Calculated properties

- Cd3 Cu9 S13 Sb3 Sn1 in R3c: r2SCAN LTC in the direction of easiest heat flow at 300 K from the phonon Boltzmann equation at the r2SCAN level 0.84 W/m·K
- O2 Pr2 S1 in P63/mmc: r2SCAN+rVV10 LTC in the direction of easiest heat flow at 300 K from the phonon Boltzmann equation at the r2SCAN level 16.66 W/m·K
- Ga1 Li1 O4 Zn2 in I-42m, temperature: 300, grain: 20: r2SCAN LTC in the direction of easiest heat flow at 300 K from the phonon Boltzmann equation at the r2SCAN level 28.56 W/m·K, lattice contribution to the thermal conductivity at 300 K (directional average, single isotope per element, r2SCAN + BTE) 25.84 W/m·K, four-phonon (4ph) share of scattering among the phonons responsible for heat transport at 300 K from the Peierls–Boltzmann equation in r2SCAN 7.0 %, thermal-conductivity-weighted median phonon mean free path at 300 K from r2SCAN BTE calculations 104.8 nm, lattice thermal conductivity along the a axis at 300 K from the Boltzmann transport equation with r2SCAN 22.24 W/m·K, κ_L along b at 300 K (r2SCAN, phonon BTE) 22.24 W/m·K
- ordered Cs1.5Rb0.5PbGe in C2: r2SCAN+rVV10 LTC in the direction of easiest heat flow at 300 K from the phonon Boltzmann equation at the r2SCAN level 0.22 W/m·K